Computed values

| Crystal | Symmetry | Theory | Electron effective mass m* [m₀] |
|---|---|---|---|
| Sc2AlN3 | C2/m | DFT (r2SCAN) | 0.35 |
| Al3In2GaN6 | P1 | DFT-PBE | 0.21 |